First-principles data

low-density amorphous InGaZnO$_{4}$ (4.75 g/cm³), Ga atom (neighbours O at 1.83, 1.84 and 1.84 Å; H at 1.60 Å; nearest metal Zn at 2.94 Å; 1.6 Å from the defect) at an O vacancy holding one H (charge -1; as H on metal; the missing O was bonded to 1 Ga and 3 Zn; nearest metals Ga at 1.7 Å, Zn at 1.8 Å, Zn at 2.1 Å, Ga at 3.7 Å and In at 3.7 Å)
functional: r2SCAN
remark: not checked against measurements; a learned potential made the glass; it may ionize in a larger cell; metals trap two of the electrons, and in HSE06 such forms are almost never as stable as charge +1; without the cell's charged background, about 0.2 eV higher per unit of positive charge; with the core hole its sign may differ
initial-state gallium 1s core-electron binding energy minus its mean value in the film without defects: 0.25 eV
initial-state gallium 1s core-electron binding energy minus that of the same atom without the defect: 0.41 eV